According to hybrid DFT (HSE06), a neutral vacant As site (site 4 of 6) in ordered In0.25Al0.75P0.25As0.75 [P3m1, No. 156] (simulation box of 48 atoms) has a calculated widest gap in the density of states around E_F of 0.327 eV, a calculated energy gap between occupied and unoccupied states of 0.000 eV and a max. atomic spin moment m_s of 0.079 μ_B. According to DFT (r2SCAN), Nb substituting for Ti (site 2 of 2) in Ti3GaO [Cmcm] (1 in 18) has a ΔE_sub of 0.80 eV. At the DFT (r2SCAN) level, a (100)-oriented surface of SrRhSn [P4/nmm, No. 129] (thickness t = 13.4 Å) shows a DOS within ~0.2 eV of E_F of 0.599 states/eV per atom. At the hybrid DFT (HSE06) level, Au5Cu3 [P4/mmm] (remark: doubtful: it includes the strain energy of another functional's geometry) shows an enthalpy of formation of -0.06 eV per atom. At the DFT (PBEsol) level, ordered HgSe0.6Te0.4 [Imm2, No. 44] shows a lowest optical phonon frequency at Γ (imaginary shown as negative) of 17.18 cm⁻¹. At the DFT (PBEsol) level, a Sc-on-In substitution in AgInSe2 [R-3m, No. 166] (1 in every 7 substituted) shows a ΔE_sub of -2.65 eV. According to DFT (r2SCAN), a (110)-oriented surface of Ge2SnTe4 [C2/m, No. 12] (thickness t = 15.5 Å) has an electron work function of 4.91 eV. According to DFT (r2SCAN), a (100)-oriented surface of Zr2TiGa2 [P4/mbm, No. 127] (thickness t = 7.0 Å) has a net magnetization of 0.50 μ_B/atom. At the DFT (r2SCAN) level, a neutral Se-on-Au antisite in LiLa2AuO2Se2 [P-4m2] (32-atom cell) shows an average nearest-neighbor outward relaxation at the defect site of 0.092 angstrom and a largest atomic shift in the host crystal of 0.637 angstrom. At the DFT (PBEsol) level, La2AgSi3 [P-6m2, No. 187] shows a lowest optical phonon frequency at Γ (imaginary shown as negative) of 103.4 cm⁻¹. At the DFT (PBEsol) level, SrLa4 [I4/mmm, No. 139] shows an a of 3.681 angstrom and a unit-cell edge length c of 27.04 angstrom. At the hybrid DFT (HSE06) level, a neutral Nb vacancy (site 3 of 5) in TaNb7AsP7 [P2] (32-atom cell) shows a DOS within ~0.4 eV of E_F of 0.312 states/eV per atom. At the hybrid DFT (HSE06) level, graţianite (MnBi2S4) (remark: not the ground state) shows a calculated widest gap in the density of states around E_F of 1.842 eV, a calculated energy gap between occupied and unoccupied states of 1.842 eV and a max. atomic spin moment m_s of 4.564 μ_B. According to HISS, Ca6SO2Cl6 [P-31m, No. 162] has an average electron effective mass of 0.80 m0. At the hybrid DFT (HSE06) level, Nb9SeS8 [Cc, No. 9] (pair in the middle configuration) (remark: doubtful: it includes the strain energy of another functional's geometry) shows a pair binding energy (negative = bound) of 0.032 eV. At the PET-OMat-S (machine-learned potential) level, a (010)-oriented surface of Hf2ZrCoCu2Al3 [Amm2, No. 38] (thickness t = 11.1 Å) shows a surface formation energy of 1.85 J/m^2. At the DFT (PBEsol) level, rocksalt GaP shows a DOS within ~0.4 eV of E_F of 0.448 states/eV per atom. At the DFT (r2SCAN) level, SrPtAgGa2 [P4/nmm] shows a DOS within ~0.2 eV of E_F of 0.496 states/eV per atom. At the hybrid DFT (HSE06) level, a neutral native Sn interstitial in Cd2SnSi2O8 [C2/m, No. 12] (simulation box of 26 atoms) shows a calculated widest gap in the density of states around E_F of 2.936 eV and a calculated energy gap between occupied and unoccupied states of 2.936 eV. According to PET-OMat-S (machine-learned potential), a (110)-oriented surface of MgMnAu2 [Fm-3m, No. 225] (thickness t = 6.8 Å) has a surface formation energy of 0.89 J/m^2. According to DFT (r2SCAN), Ba2Au5Sb3 [P-4m2, No. 115] has an average volume per atom of 27.4 Å³ per atom. At the DFT (LDA) level, ordered K0.5Na0.5Li2AgI4 [Cm, No. 8] shows an average electron effective mass of 0.31 m0. At the optB88-vdW level, TaV2Ni [Ama2, No. 40] (remark: doubtful: it includes the strain energy of another functional's geometry) shows an enthalpy of formation of -0.11 eV per atom. At the DFT (LDA) level, Ca5Ag [P4/mmm, No. 123] (remark: doubtful: it includes the strain energy of another functional's geometry) shows an enthalpy of formation of -0.07 eV per atom. According to r2SCAN+SOC, a neutral In-on-Ag antisite (site 2 of 2) in Sr5Ag2In [Fmmm, No. 69] (32-atom supercell, elemental reference states) (remark: doubtful: it includes the strain energy of another functional's geometry) has a formation energy E_f of -0.43 eV. According to DFT (r2SCAN), Sb substituting for Si (4-fold site) in PuPt2Si2 [Cmme] (1 in 12) (remark: not the ground state; doubtful: the result may have an error that comes from the set-up or the analysis) has a max. atomic spin moment m_s of 4.986 μ_B. According to DFT (LDA), a neutral Al-on-As antisite in zincblende AlAs (in the aluminum-rich limit, using a cell of 54 atoms) (remark: doubtful: it includes the strain energy of another functional's geometry) has a formation energy E_f of 2.70 eV. At the hybrid DFT (HSE06) level, a Ni-on-Al substitution in Fe2CoAl4 [I4/mmm, No. 139] (1 in every 16 substituted) shows a ΔE_sub of 2.19 eV. According to DFT (PBEsol), a (110)-oriented surface of TiTe4 [P4/mcc, No. 124] (thickness t = 9.1 Å) (remark: doubtful: the gap is so narrow that the bands may be crossed or inverted) has a calculated minimum direct band gap of 0.119 eV. At the DFT (r2SCAN) level, a (110)-oriented surface of La2YCu3O6 [C2/m, No. 12] (thickness t = 7.2 Å) shows an electron affinity χ of 1.41 eV. At the hybrid DFT (HSE06) level, ordered Zn0.125Cd0.875S0.25Se0.5Te0.25 [Imm2, No. 44] shows a mixing energy relative to Cd4SSe2Te and Zn4SSe2Te in the Amm2 structure of 20.69 meV atom⁻¹. At the r2SCAN+rVV10 level, a (0001)-oriented surface of Ni3Fe [P63/mmc, No. 194] (thickness t = 6.0 Å) shows a surface formation energy of 2.51 J/m^2.